DFT results

[PBEsol] orthorhombic NbTaN₂ (No. 44): volume = 11 Å³ per atom